- C₁₁H₁₁IN₄O (P1̄): r2SCAN+rVV10 2p orbital population per N atom (occupied states) 3.3, band center ε_2p − E_VBM of occupied N states -6.04 eV, 5p orbital population per I atom (occupied states) 5.7, band center ε_5p − E_VBM of occupied I states -0.24 eV
- V₅RhPd₄ (P4/mmm): r²SCAN 3d orbital population per V atom (occupied states) 3.8, DOS-weighted average of E − EF over occupied V 3d states -1.66 eV, 4d orbital population per Rh atom (occupied states) 8.2, DOS-weighted average of E − EF over occupied Rh 4d states -3.26 eV, 4d orbital population per Pd atom (occupied states) 9.2, DOS-weighted average of E − EF over occupied Pd 4d states -3.82 eV
- Ti₃Zn (Pmmn): r²SCAN 3d orbital population per Ti atom (occupied states) 3.1, DOS-weighted average of E − EF over occupied Ti 3d states -1.13 eV, 3d orbital population per Zn atom (occupied states) 9.9, DOS-weighted average of E − EF over occupied Zn 3d states -6.97 eV
- NaLiHfBr6 (P-31c): r2SCAN+rVV10 5d orbital population per Hf atom (occupied states) 2.5, 4p orbital population per Br atom (occupied states) 5.5, band center ε_4p − E_VBM of occupied Br states -1.46 eV
- Ra2EuUO6 (P21/c): r²SCAN 5d orbital population per Eu atom (occupied states) 1.2, DOS-weighted average of E − EF over occupied Eu 5d states -4.26 eV, 4f orbital population per Eu atom (occupied states) 6.3, DOS-weighted average of E − EF over occupied Eu 4f states -0.90 eV, 6d orbital population per U atom (occupied states) 1.8, DOS-weighted average of E − EF over occupied U 6d states -4.68 eV
- Gd(OH)₂Br (P2₁/m): r2SCAN+rVV10 5d orbital population per Gd atom (occupied states) 1.2, band center ε_5d − E_VBM of occupied Gd states -3.19 eV, 4f orbital population per Gd atom (occupied states) 7.1, band center ε_4f − E_VBM of occupied Gd states -3.24 eV, 2p orbital population per O atom (occupied states) 4.9, band center ε_2p − E_VBM of occupied O states -3.37 eV
- Rb₃Pa₂UAs₆ (C2/m): r2SCAN+rVV10 5f orbital population per U atom (occupied states) 2.8, band center ε_5f − E_VBM of occupied U states -0.47 eV, 4s orbital population per As atom (occupied states) 1.5, band center ε_4s − E_VBM of occupied As states -9.25 eV, 4p orbital population per As atom (occupied states) 3.7, band center ε_4p − E_VBM of occupied As states -1.30 eV
- Ca2YCu2 (P4/mbm): r²SCAN 4d orbital population per Y atom (occupied states) 2.4, DOS-weighted average of E − EF over occupied Y 4d states -1.22 eV, 3d orbital population per Cu atom (occupied states) 9.8, DOS-weighted average of E − EF over occupied Cu 3d states -3.01 eV